DFT results

Si(100)-(2×1) slab, one OH plus one H per dimer, every OH on the same row side, after F substitution of 2.5 OH per square nanometre, reaction OH(surface) + 1/2 F2(g) → F(surface) + 1/2 O2(g) + 1/2 H2(g), 1.18 nm² surface cell
functional: r2SCAN+rVV10
remark: this method missed its lab check on metals
mean differential reaction energy over the range from zero to this coverage: -0.69 eV

single Hf vacancy at the mixed Hf/Si-terminated HfSi(001) surface (FeB type), non-reconstructed surface, lowest-γ termination
functional: RPBE
remark: the same calculation in r2SCAN missed its lab check on pure metals' adatoms; this ideal face wouldn't be stable in equilibrium
Em∥, migration barrier in the [010] direction: 1.71 eV
E_f + Em, diffusion ∥ [010], stoichiometric, 300 °C: 2.31 eV

α-Ga2O3 (R-3c), Cr on Ga's site, with the pure elements as reservoirs
functional: rev-vdW-DF2 with HSE06 band edges
remark: not checked against measurements
defect formation energy at mid-gap: -0.33 eV
thermodynamically stable charge state at EF = E_VBM + Eg/2: 1 e

wurtzite Al0.67Sc0.33N with La on 8.33% of the cation sites, (0001) film at +3% biaxial strain, one quasi-random Al28Sc16La4N48 cell
functional: r²SCAN
remark: not checked against measurements
lattice parameter a: 3.434 angstrom
c-axis length: 4.925 angstrom

the gas-phase reaction Nb(NEtMe)5 → NbH(NEtMe)4 + MeN=CHMe
functional: transition-state theory on ωB97M-V//PBE0-D3(BJ)
remark: not checked against measurements
log10 k_uni (s⁻¹) in the high-pressure limit at 200 °C: -2.2
log10 k_uni (s⁻¹) in the high-pressure limit at 300 °C: 0.5
log10 k_uni (s⁻¹) in the high-pressure limit at 400 °C: 2.4

the gas-phase reaction Al(CH3CH(CH2)CH3)2(Me-amd) → Al(CH3CH(CH2)CH3)(Me-amd)(CH3) + CH3CHCH2, Me-amd: N,N'-dimethylacetamidinate
functional: ωB97M(2)//PBE0-D3(BJ)
remark: the same calculation in ωB97M-V missed its lab check
298 K enthalpy of reaction: 81.8 kJ/mol

ZnInGaO4 (R3m), manganese interstitial (Mn_i)
functional: r²SCAN
minimum Mn–O interatomic distance in charge state +2: 2.08 angstrom

BaPtIn2 (Cmcm), r2SCAN structure, axes a < c < b
functional: GGA-PBEsol
a-axis ρ₀λ figure of merit in the constant-mean-free-path approximation: 22.0 ×10⁻¹⁶ Ω m²
resistivity–mean free path product for transport along b, constant-λ approximation: 22.2 ×10⁻¹⁶ Ω m²
ρλ along the c axis at constant λ: 19.1 ×10⁻¹⁶ Ω m²
ρλ product (constant mean free path, from the direction-averaged conductivity): 21.0 ×10⁻¹⁶ Ω m²

Ti6O (P-31c)
functional: optB88-vdW//rev-vdW-DF2
remark: not checked against measurements
heat of formation at 298 K from solid titanium and O2 gas at 1 bar, with harmonic phonons: -0.884 eV atom⁻¹

the gas-phase dissociation Si(iBu)F3 → Si(iBu)F2 + F
functional: r2SCAN-D4//ωB97X-D3(BJ)
remark: not checked against measurements
energy required to break the bond at T = 0 K: 6.89 eV

Mo2N (I41/amd), tungsten interstitial (W_i)
functional: PBEsol on r2SCAN geometries
remark: not checked against measurements; the host's order may not be its lowest; the perfect host can distort, which makes this less sure; a lower, rearranged form of the interstitial may be missing; it pushes an atom of Mo off its site
E_sol(W) vs. bulk W: 6.98 eV

the reaction CH2CH* → CH2C* + H* on Pt(111)
functional: RPBE//rev-vdW-DF2
energy barrier for the surface reaction from the adsorbed initial state: 0.59 eV

perovskite-type PbTiO3, unstressed P4mm structure, pseudo-cubic axes ordered a ≤ b ≤ c
functional: DFT-LDA
remark: not checked against measurements; functionals give different forms of the perovskite cell; the cell is polar, so this may be a frozen ferroelectric's response
ionic dipole moment per unit volume from formal charges: 51.2 μC cm⁻²

amorphous SiO2 with 4.1 × 10¹⁴ Si-CH3 groups/cm², etch step (*O)3Si(CH3) + HF(g) + NH3(g) → (*O)2SiF(CH3) + *OH + NH3(g) (HF breaking the Si-O back bond, with NH3 as the proton's relay), initial d(Si-O) = 1.61, 1.64, 1.66 Å and d(Si-C) = 1.84 Å at the reacting Si, 1.66 Å bond broken, cell area 1.45 nm²
functional: r2SCAN+rVV10
remark: this method missed its lab check on barriers; may include the release of crowding strain; one patch of a glass that a learned potential made; one site of one small amorphous model
activation barrier relative to the adsorbed reactants: 0.35 eV
relative TS energy (separated reactants = 0): -0.88 eV
backward activation energy Ea,b (adsorbed products as reference): 1.53 eV

CH3O adsorbed on the silicon-terminated (021) face of the C49 polymorph of TiSi2 (a axis shortest, b axis longest)
functional: RPBE//rev-vdW-DF2
remark: the same calculation in rev-vdW-DF2 missed its lab check
formation energy E_f with respect to gaseous CH4, H2O and H2: 0.39 eV

gas-phase reaction ZnMe2(SMe2) → ZnMe2 + Me2S
functional: CCSD(T)//PBE0-D3(BJ)
remark: not checked against measurements
enthalpy of bond dissociation at 298 K: 24.3 kJ/mol